First-principles data

CuReF6 in P-1; DFT-r2SCAN; average Cu Bader charge: 1.37 e; average Re Bader charge: 2.65 e; average F Bader charge: -0.67 e
Ni4ZrY in #216; DFT-r2SCAN; volume per atom: 14.4 Å³ per atom
In2P2S6 in #7; r2SCAN+rVV10; volume per atom: 23.9 Å³ per atom
C11H10BrN3O in #2; r2SCAN+rVV10; C 2p PDOS per atom integrated over occupied states: 2.8; centroid of the occupied C 2p PDOS (E_VBM = 0): -4.72 eV; H 1s PDOS per atom integrated over occupied states: 0.7; centroid of the occupied H 1s PDOS (E_VBM = 0): -4.99 eV; O 2p PDOS per atom integrated over occupied states: 4.6; centroid of the occupied O 2p PDOS (E_VBM = 0): -2.94 eV